TiF4 (titanium tetrafluoride) [Pnma], substitutional Ta on the Ti site (Ta_Ti), 4c site (0.07, 0.25, 0.14), most favorable growth conditions for this defect; r²SCAN+rVV10 with HSE06 band edges (remark: further charges may be stable; Its formation energy is below zero at every Fermi level, so either the crystal takes up this defect in bulk, or a competing phase that would limit it isn't listed); formation energy at the VBM for charge state +1 -5.00 eV; formation energy at the VBM for charge state 0 -0.19 eV